Rb2LuGaBr6 (R-3)
functional: HSE06
theoretical electronic band gap: 4.4 eV

MnIrCoGe (F-43m), at 9 GPa
functional: r2SCAN
net magnetic moment μ: 1.3 μB per atom